| compound | symmetry | method | remark | result |
|---|---|---|---|---|
| InGaAl2B2Sb6 | C2 | DFT (r2SCAN) | - | shear sound speed (polycrystalline) 2.637 km/s; elastic Debye temperature θ_D 293.6 K |
| Bi2Ir2TeS | P2_1, monoclinic | PET-OMAD-S (machine-learned potential) | - | shear sound speed (polycrystalline) 2.360 km/s; elastic Debye temperature θ_D 281.7 K |
| PtNi3Co2Si6 | Pm, monoclinic | PET-OMat-S (machine-learned potential) | - | shear sound speed (polycrystalline) 3.014 km/s; elastic Debye temperature θ_D 438.9 K |
| ordered In0.5Ga0.5S | C2/c, monoclinic | DFT-PBEsol | - | shear sound speed (polycrystalline) 1.571 km/s; elastic Debye temperature θ_D 182.9 K |
| La2Pd2SiGe3 | Amm2 | PET-OMat-S (machine-learned potential) | - | shear sound speed (polycrystalline) 2.211 km/s; elastic Debye temperature θ_D 267.0 K |
| Y3CaLi2S6 | C2/m, monoclinic | DFT (r2SCAN) | - | shear sound speed (polycrystalline) 3.446 km/s; elastic Debye temperature θ_D 411.7 K |
| ordered Sn0.5Ge0.25Si0.25 | Pm, monoclinic | DFT-PBEsol | - | shear sound speed (polycrystalline) 2.533 km/s; elastic Debye temperature θ_D 277.4 K |
| Co3FeY2 | P6_3/mmc, hexagonal | DFT-PBEsol | - | shear sound speed (polycrystalline) 2.161 km/s; elastic Debye temperature θ_D 294.7 K |
| IrRhSn | Pnma | DFT-PBEsol | - | shear sound speed (polycrystalline) 2.297 km/s; elastic Debye temperature θ_D 307.3 K |
| Ba2Zn4Si3GeO14 | Pm | MACE-MPA-0 (machine-learned potential) | - | shear sound speed (polycrystalline) 2.619 km/s; elastic Debye temperature θ_D 356.3 K |
| Au4Ag4GaSn | C2 | PET-MAD-S 1.6 (machine-learned potential) | - | shear sound speed (polycrystalline) 1.081 km/s; elastic Debye temperature θ_D 139.4 K |
| Al6Rh3WNb2 | Cmmm, orthorhombic | DFT (r2SCAN) | - | shear sound speed (polycrystalline) 3.371 km/s; elastic Debye temperature θ_D 457.5 K |
| LaIrCoO6 | P312 | DFT-PBEsol | - | shear sound speed (polycrystalline) 2.601 km/s; elastic Debye temperature θ_D 375.4 K |
| FeMn2Hf3 | P4/mmm, tetragonal | DFT-PBEsol | - | shear sound speed (polycrystalline) 2.442 km/s; elastic Debye temperature θ_D 328.8 K |
| Ga3AlRh8Fe2Ag2 | I4/mmm, tetragonal | PET-OMat-S (machine-learned potential) | - | shear sound speed (polycrystalline) 2.510 km/s; elastic Debye temperature θ_D 345.8 K |
| Sn2Sr3GeF18 | R32, rhombohedral | SevenNet-l3i5+D3(BJ) (machine-learned potential) | - | shear sound speed (polycrystalline) 1.722 km/s; elastic Debye temperature θ_D 225.1 K |
| HfZrCoNi | Amm2 | DFT-PBEsol | - | shear sound speed (polycrystalline) 1.946 km/s; elastic Debye temperature θ_D 261.6 K |
| FeNiTi2O6 | R3 | SevenNet-l3i5 (machine-learned potential) | - | shear sound speed (polycrystalline) 2.910 km/s; elastic Debye temperature θ_D 445.5 K |
| Rh2Au2Ge2Se7S | Cm, monoclinic | MACE-MPA-0 (machine-learned potential) | - | shear sound speed (polycrystalline) 1.715 km/s; elastic Debye temperature θ_D 206.0 K |
| Na3CuHg2Ge2S8 | C2 | PET-MAD-S 1.6 (machine-learned potential) | - | shear sound speed (polycrystalline) 1.710 km/s; elastic Debye temperature θ_D 200.2 K |
| Ni5FeMnCr | Immm, orthorhombic | MEAM (force field) | - | shear sound speed (polycrystalline) 2.857 km/s; elastic Debye temperature θ_D 424.1 K |
| SnSrS2 | P2_1/m, monoclinic | DFT (r2SCAN) | - | shear sound speed (polycrystalline) 2.225 km/s; elastic Debye temperature θ_D 247.0 K |
| FeMo4Nb5 | P4/mmm, tetragonal | DFT-PBEsol | - | shear sound speed (polycrystalline) 2.925 km/s; elastic Debye temperature θ_D 389.3 K |
| ZnCd3STe2Se | Pm, monoclinic | BEEF-vdW | - | shear sound speed (polycrystalline) 1.603 km/s; elastic Debye temperature θ_D 170.5 K |
| In2AgCu5Au | Cm, monoclinic | PET-OMat-S (machine-learned potential) | - | shear sound speed (polycrystalline) 1.615 km/s; elastic Debye temperature θ_D 218.3 K |
| Ag3Pt2ScHf2 | Amm2, orthorhombic | MACE-MPA-0 (machine-learned potential) | - | shear sound speed (polycrystalline) 1.774 km/s; elastic Debye temperature θ_D 220.8 K |
| HfK2HF5 | Amm2, orthorhombic | DFT (r2SCAN) | doubtful: two programs disagree under PBEsol | shear sound speed (polycrystalline) 2.458 km/s |
| CoPtCu | P4mm | DFT-PBEsol | - | shear sound speed (polycrystalline) 2.400 km/s; elastic Debye temperature θ_D 346.5 K |
| Mg2AgAuO4 | Cmmm | DFT-PBEsol | - | shear sound speed (polycrystalline) 2.704 km/s; elastic Debye temperature θ_D 396.9 K |
| CsPdBr3 | C2/m | DFT-PBEsol | - | shear sound speed (polycrystalline) 0.894 km/s; elastic Debye temperature θ_D 90.45 K |
| Pd4PtIrGe8 | P-1, triclinic | PET-OMat-S (machine-learned potential) | - | shear sound speed (polycrystalline) 2.212 km/s; elastic Debye temperature θ_D 284.6 K |
| SnCd2K2Rb2Si | Amm2, orthorhombic | PET-OMat-S (machine-learned potential) | - | shear sound speed (polycrystalline) 1.415 km/s; elastic Debye temperature θ_D 138.7 K |